With transition-state theory on r²SCAN+rVV10 (no better than guessing on published processes), we obtain for the initial uptake of triethylaluminium after the inhibitor (dimethylamino)trimethylsilane (100 Pa; a layer with a one-molecule gap in each cell wherever it stays) on bare Cu(111) versus amorphous SiO2 with 4.1 OH per nm² (precursor at 10 Pa) (remark: this method missed its lab check on sticking probabilities; first steps on ideal surfaces, not a film's selectivity; one patch of a glass that a learned potential made; the slab has a lower form; this approach missed its lab check on selectivity; uptake on Cu(111) may be too high; uptake on SiO2 may be too high) a log10 of the uptake selectivity for Cu(111) over SiO2 (ratio of rates) at 150 °C of 1.7 and a log10 of the uptake selectivity for Cu(111) over SiO2 (ratio of rates) at 250 °C of 2.5.